We ran r2SCAN+rVV10 on tetragonal intermetallic Fe3Co3Ni(110) (I4mm) (5.2 Å slab) and found that its N(E) within ~0.2 eV of EF is 0.804 states/eV per atom, its spin polarization ratio near the Fermi energy is -65.14 % and its highest spin magnetic moment among all atomic sites is 3.205 μB.
When rhombohedral CN4Y5 (R-3m) is calculated with PBEsol, the N(E) within ~0.2 eV of EF is 0.236 states/eV per atom, the G_Hill is 110.2 GPa, the isotropic Young's modulus in the Voigt–Reuss–Hill (VRH) scheme is 269.4 GPa, the single-crystal elastic constant C11 is 305.1 GPa, the single-crystal elastic constant C12 is 92.15 GPa and the single-crystal elastic constant C13 is 88.75 GPa.